Computed values

Calculations on a C atom (in C5HF6O2; bonded to 3 F and C; one of 2 alike) of reacted hexafluoroacetylacetone (enol) (split into C5HF6O2 (on Zn) and H (on O)) on fluorinated wurtzite-phase ZnO(10-10) carrying 11.9 F/nm² (coverage 0.75 × 10¹⁴ cm⁻²) with r2SCAN+rVV10 (remark: the surface is metastable, as it has a lower form; other products may be lower) yield a shortest bond length C-F of 1.33 Å, a longest bond length C-F of 1.34 Å, a bond length C-C of 1.54 Å and a height above the adsorbate-free surface's top heavy atom of 1.8 Å.

With r2SCAN+rVV10, we obtain for a C atom (bonded to 2 F and 2 C; one of 4 alike) of intact adsorbed octafluorocyclobutane on bare C54-TiSi2(001) (coverage 0.64 per nm²) (remark: the thin slab distorts; the surface is metastable, as it has a lower form; at best metastable, as a reacted form is lower) a shortest bond length C-F of 1.33 Å, a longest bond length C-F of 1.34 Å, a bond length C-C of 1.57 Å and a height above the adsorbate-free surface's top heavy atom of 3.9 Å.